[DFT (LDA)] C15H10Se2 [P-1, No. 2] (remark: doubtful: it includes the strain energy of another functional's geometry): ΔE_f = 0.10 eV atom⁻¹
[DFT-PBEsol] CdCu2GeTe4 [I-42m, No. 121], ε_[001] = +2%, uniaxial: strain energy = 1.255 meV/atom, uniaxial tensile stress (negative in compression) = 0.758 GPa
[DFT-r2SCAN] GaSr2P2O8F2 [P21/c, No. 14]: lowest q = 0 optical phonon frequency ν_opt (minus sign if imaginary) = 60.68 cm-1
[DFT (LDA)] VWSe2Te2 [P-6m2]: net magnetization = 0.11 μB per atom
[DFT-HSE06] CdSc2CSn [P4/mmm]: calculated electronic band gap = 0.00 eV
[HSE06+D3] RuO4 [C2/c, No. 15], at p = 1 GPa: calculated lowest direct bandgap = 3.840 eV
[SevenNet-0 (machine-learned potential)] Al2Cu3Ir2Nb [P3m1, No. 156]: stiffness matrix element C44 = 22.04 GPa, Poisson's ratio from the Hill-averaged bulk and shear moduli = 0.431, longitudinal sound speed in the polycrystalline material = 4.408 km s⁻¹, transverse wave speed c_T in a polycrystalline solid = 1.532 km s⁻¹, elastic Debye temperature θ_D = 210.6 K
[DFT-PBEsol] Au3Pd4Nb [I4/mmm, No. 139]: volume = 15.7 A^3/atom
[DFT-PBEsol] GeAs2S2Te2 [Pmm2, No. 25]: ΔE_f = 0.02 eV atom⁻¹
[DFT-PBEsol] Fe7Ni2 [P-3m1], +3.6% biaxial strain in the (0001) plane: net magnetization = 2.17 μB per atom
[DFT-PBEsol] Fe3Ce2LaGe9 [Fmm2, No. 42], (001) in-plane biaxial strain of +1%: volume = 18.0 A^3/atom
[DFT-HSE06] Ni2Pt2Co3Mn [P-4m2, No. 115], at p = 4 GPa: net magnetization = 1.53 μB per atom
[PET-MAD-S 1.6 (machine-learned potential)] ScTlF6 [R-3]: volume = 15.3 A^3/atom
[DFT-PBEsol] Pt2MoW [P4/mmm, No. 123]: elastic Debye temperature θ_D = 397.5 K
[DFT-r2SCAN] PbGe2Br6 [C2/m] (remark: doubtful: the cells may differ in a second way, such as a distortion that only some of them made, so their differences needn't come from the stated change): calculated lowest direct bandgap = 3.663 eV
[DFT-HSE06] MgCd3S3Se [Pmm2]: ΔE relative to the Pmmm configuration = -4.749 meV/atom
[DFT-PBEsol] BaSrCuAsO [P-1]: effective mass of electrons = 0.70 m₀
[DFT-r2SCAN] In4AsPSb2 [I-4, No. 82], shear strain of +2.25% between the [001] and [110] directions: strain energy = 1.733 meV/atom, shear stress component = 0.798 GPa
[DFT-r2SCAN] BiAu2Sr2 [Immm, No. 71]: ΔE_f = -0.83 eV atom⁻¹
[PET-MAD-S 1.6 (machine-learned potential)] FeSrN2 [Cmce, No. 64], (100) in-plane biaxial strain of +1.5%: volume = 14.0 A^3/atom
[DFT-HSE06] ZnPbSTe [R3m, No. 160], at p = 0.5 GPa: calculated electronic band gap = 0.32 eV
[DFT-PBEsol] AlInP2 [P-4m2, No. 115], at p = 2 GPa: reciprocal of the direction-averaged inverse hole effective mass = 0.257 m₀
[TM] Ti2Nb4Mo8AlAg [C2/m], +1.6% uniaxial strain along [100]: average DOS within approximately ±0.4 eV of the Fermi level = 1.005 states/eV per atom
[DFT-PBEsol] Ba3P2O2S6 [P-3m1]: calculated lowest direct bandgap = 1.861 eV
[DFT-PBEsol] UNa2Br6 [Fm-3m, No. 225]: max. atomic spin moment m_s = 1.909 μB
[DFT (LDA)] Mo2W2SSe7 [P3m1, No. 156]: reciprocal of the direction-averaged inverse hole effective mass = 1.211 m₀
[DFT-HSE06] In2Ag6Cu3 [C2/m, No. 12], in the unit cell of Au3Ag6In2: calculated electronic band gap = 0.00 eV
[DFT (LDA)] Ti2HfO6 [C2/m, No. 12]: calculated electronic band gap = 2.85 eV
[DFT-HSE06] ZnHgPbTe3 [I4mm, No. 107]: calculated electronic band gap = 0.00 eV
[DFT-PBEsol] ZnPt3Sc4 [P4/mmm, No. 123], (001) biaxial strain, ε_∥ = +1.6%, ε_⊥ = 0 (remark: doubtful): strain energy = 7.566 meV/atom
[SG4] Ga2Ru2Ge [P-3m1, No. 164]: volume = 15.3 A^3/atom
[HSE06+D3(BJ)] CdSe [P63/mmc, No. 194], initial space group C2/m: calculated electronic band gap = 1.23 eV; vs lab value: CdSe (phase not stated): band gap 1.8 eV (300 K, direct; wurtzite or zinc blende not distinguished)